Compound; Space group; Case; Theory; Result
SrZn₂Sb₂; P3̄m1; aluminum-for-zinc substitution; r²SCAN+rVV10 with HSE06 band edges; "(+1/0) CTL above the VBM 0.37 eV; (+1/0) CTL below the CBM 0.01 eV"
C8H7KO2S; P21/c; O vacancy; HSE06; "(+2/+1) CTL above the VBM 0.39 eV; (+2/+1) CTL below the CBM 3.92 eV; (+1/0) CTL above the VBM 1.80 eV; (+1/0) CTL below the CBM 2.51 eV; (0/-1) CTL above the VBM 3.63 eV; (0/-1) CTL below the CBM 0.68 eV"